{"formula": "pristine α-Al2O3(0001)", "case": "surface Al atom (bonded to 3 O, and to C of the adsorbate; 0.4 Å above the adsorbate-free surface's top heavy atom) beside intact adsorbed GaEt3, coverage 0.73 per nm²", "xc": "HSE06 ΔSCF on r²SCAN+rVV10 geometries", "remark": "its lab check passed, but had no case like this; at best metastable, as a reacted form is lower", "Al 2p3/2 binding energy shift relative to the substrate peak [eV]": -0.27}
{"formula": "pair of neutral Ni and In atoms in vacuum", "case": "lowest electronic state found, relative to the separate atoms", "xc": "scalar-relativistic r²SCAN", "remark": "not checked against measurements", "interaction potential at an internuclear distance of 1.3 Å [eV]": 38.36, "interaction potential at an internuclear distance of 1.4 Å [eV]": 23.64, "interaction potential at an internuclear distance of 1.5 Å [eV]": 14.22, "interaction potential at an internuclear distance of 1.6 Å [eV]": 8.208, "interaction potential at an internuclear distance of 1.8 Å [eV]": 1.911, "interaction potential at an internuclear distance of 2 Å [eV]": -0.535}
{"formula": "pair of neutral Mn and Xe atoms in vacuum", "case": "lowest electronic state found, spin-unrestricted", "xc": "scalar-relativistic r²SCAN", "number of unpaired electrons (n_α − n_β) at r = 0.7 Å": 1, "number of unpaired electrons (n_α − n_β) at r = 0.8 Å": 1, "number of unpaired electrons (n_α − n_β) at r = 0.9 Å": 1, "number of unpaired electrons (n_α − n_β) at r = 1 Å": 1, "number of unpaired electrons (n_α − n_β) at r = 1.1 Å": 1, "number of unpaired electrons (n_α − n_β) at r = 1.2 Å": 3}
{"formula": "layered hexagonal (held flat) Al0.67Sc0.33N with compensating vacancies on 2.08% of the cation sites and compensating vacancies on 2.08% of the N sites", "case": "stress-free, one quasi-random Al31Sc16N47 cell", "xc": "DFT-PBEsol", "remark": "not checked against measurements", "energy above the wurtzite phase [meV per formula unit]": 22.2}
{"formula": "amorphous Si3N4 with 4.3 NH2 and 4.3 NH per nm²", "case": "reaction [C5H7O2]* + Hf(OtBu)4 → OtBu* + [C5H7O2]Hf(OtBu)3 (Hf(OtBu)4 = tetrakis(tert-butoxo)hafnium) at a full inhibitor layer of acetylacetone (enol) (bound by Hacac + NH2* → C5H7O2* + NH3; 3.4 per nm²), less one molecule per cell,, 1.16 nm² cell, gas at 10 Pa", "xc": "transition-state theory on ωB97M-V//r²SCAN+rVV10", "remark": "not checked against measurements; crowded by its periodic images; from a constrained structure, not a true saddle; its edge-sharing tetrahedra may be unusually reactive; one patch of a glass that a learned potential made; the slab has a lower form; with estimated vibrations", "log10 k_fwd (k_fwd in s⁻¹, adsorbed reactant) at 250 °C": -34.1}
{"formula": "wurtzite ZnO with Li on 16.7% of the cation sites and B on 16.7% of the cation sites", "case": "stress-free, one quasi-random Zn32Li8B8O48 cell, uniform polarization reversal through the layered hexagonal structure", "xc": "DFT-r2SCAN", "remark": "the same calculation in r2SCAN+rVV10 missed its lab check; real films switch at far lower fields", "forward intrinsic coercive field (maximum-slope estimate from the switching path) [MV/cm]": 22.0, "intrinsic coercive field from the maximum slope of the switching path, backward [MV/cm]": 30.3}
{"formula": "wurtzite AlN with Zn on 12.5% of the cation sites and Ti on 12.5% of the cation sites", "case": "stress-free, one quasi-random Al36Zn6Ti6N48 cell", "xc": "r²SCAN+rVV10", "V/N_cation [Å^3]": 21.54, "c-to-a ratio": 1.586, "mean wurtzite internal parameter u": 0.3842}
{"formula": "2-atom cluster of nickel on an α-cristobalite SiO2(101) slab terminated with 4.9 single silanols nm⁻²", "case": "lowest flat-lying form", "xc": "r²SCAN+rVV10", "remark": "may include a change of the surface itself", "minimum Ni-Ni interatomic distance in the cluster [Å]": 2.13, "shortest bond length to surface O [Å]": 1.99, "net Bader charge of the cluster [e]": 0.12, "μ_spin(cluster), Hirshfeld [μ_B]": 2.0, "cluster–support adhesion energy, E_adh (gas-phase cluster fixed in the adsorbed geometry as reference, positive for binding) [eV]": 1.47}